We ran MACE-MPA-0 (machine-learned potential) on PtAg2Cu4 (I4/mmm) and found that its formation energy is 0.10 eV/atom.
We ran SevenNet-l3i5 (machine-learned potential) on InPd (Pm-3m, No. 221) (+0.8% uniaxial strain along [110]) (remark: without LO-TO splitting) and found that its highest phonon wavenumber at q = 0 (without LO–TO splitting) is 126 1/cm.
We ran GGA-PBEsol on NaAlTe2 (P-4m2) and found that its hole effective mass mh* harmonically averaged over directions is 0.818 m_e, its elastic modulus C11 is 56.76 GPa, its elastic modulus C12 is 8.02 GPa, its elastic modulus C13 is 19.80 GPa and its elastic modulus C33 is 48.05 GPa.
When F6InTa (Fm-3m, No. 225) is calculated with HSE06, the calculated lowest direct band-gap energy E_dir is 5.245 eV and the hole effective mass mh* harmonically averaged over directions is 1.293 m_e.
We ran GGA-PBEsol on AuPdSn2 (P-3m1, No. 164) and found that its phonon-limited in-plane resistivity ρab at 300 K is 10.89 μΩ-cm, its phonon contribution to the c-axis resistivity at 300 K is 16.78 μΩ-cm, its EPC constant λ is 0.463 and its electronic mean free path ℓ at 300 K is 9.626 nm.
When NbCo2Sn (Fm-3m) is calculated with MACE-MPA-0 (machine-learned potential), the formation energy is -0.13 eV/atom.
We ran mBEEF on AuGeLa2 (Fm-3m, No. 225) and found that its formation energy is -0.81 eV/atom.
We ran r²SCAN on lanthanum aluminium oxide (LaAlO3) (P21/m, No. 11) (remark: without LO-TO splitting) and found that its highest phonon wavenumber at q = 0 (without LO–TO splitting) is 741 1/cm.
We ran PET-OMAD-S (machine-learned potential) on inverse spinel dicadmium stannate (Imma, No. 74) and found that its energy per atom referenced to the Pbam structure is 19.87 meV/atom.
When Ge4Si3Zr (R3m, No. 160) is calculated with mBEEF (remark: doubtful: it includes the strain energy of another functional's geometry), the formation energy is 0.14 eV/atom.
We ran GGA-PBEsol on H6PdRb2 (Fm-3m, No. 225) (+1.6% uniaxial strain along [110]) and found that its strain energy per atom is 0.249 meV/atom and its σ_uniaxial (tensile > 0) is 0.298 GPa.
When Cu3Au-type Ir3Ti (at 20 GPa) is calculated with CHGNet 0.3.0 (machine-learned potential), the lowest Γ-point phonon frequency excluding acoustic modes (imaginary reported as negative) is 75.07 1/cm.
We ran OFR2 on MgHfIrAl (F-43m) and found that its formation energy is -0.66 eV/atom.
We ran GGA-PBEsol on Ge2SnTe2Ti (P4mm, No. 99) and found that its cell volume per atom is 21.9 Å3/atom.
When SeV3 (Pm-3n, No. 223) (on the lattice of Nb3Se) is calculated with HSE03, the DOS within ~0.2 eV of EF is 0.803 states/eV per atom.
When GaHf4P (I422, No. 97) is calculated with r²SCAN, the ρλ figure of merit for c-axis transport is 13.16 10⁻¹⁶ Ω m².
We ran r²SCAN on Ba3ClI2P3Sr3 (Cm, No. 8) and found that its mean nearest-neighbour (NN) distance of chlorine for a coordination number of 6 is 3.497 angstrom and its mean nearest-neighbour (NN) distance of iodine for a coordination number of 6 is 3.567 angstrom.
When Al3CoGe2Sc3 (P-62m, No. 189) is calculated with HSE06, the elastic modulus C33 is 215.3 GPa, the elastic modulus C44 is 109.3 GPa, the polycrystalline Poisson's ratio ν (Hill average) is 0.183, the longitudinal acoustic velocity (polycrystalline average) is 7.024 km s⁻¹, the aggregate shear-wave velocity VS is 4.376 km s⁻¹ and the Debye temperature ΘD from the average sound velocity is 561.2 K.
We ran HSE06 on Al3CoTa2 (R-3m, No. 166) (+0.5% uniaxial strain along [11-20]) and found that its DOS within ~0.2 eV of EF is 0.549 states/eV per atom, its strain energy per atom is 0.264 meV/atom and its σ_uniaxial (tensile > 0) is 1.180 GPa.
When MoPd3 (Pmmn, No. 59) is calculated with EAM (force field), the bulk modulus B0 is 152 GPa.
We ran r²SCAN on CuTi4 (I4/m, No. 87) and found that its ρ is 5.297 g/cm³, its mean NN distance is 2.656 angstrom, its lattice parameter along the a axis is 7.298 angstrom, its lattice parameter c is 3.002 angstrom and its mean distance between the copper site and the 8 closest atoms is 2.656 angstrom.
We ran r²SCAN on BaMgO2 (P4/nmm) (at 4 GPa) and found that its calculated lowest direct band-gap energy E_dir is 3.385 eV.
When GeHfIrLi (F-43m, No. 216) (+4.5% shear strain between [001] and [110]) is calculated with r²SCAN, the εs is 26.0.
We ran HSE06 on CaHf2O7Zr (C2, No. 5) and found that its lattice parameter along the a axis is 6.816 angstrom, its unit-cell edge length b is 9.269 angstrom, its lattice parameter c is 5.463 angstrom, its ρ is 5.859 g/cm³, its mean NN distance is 2.000 angstrom and its lattice parameter β (conventional cell) is 99.64 deg.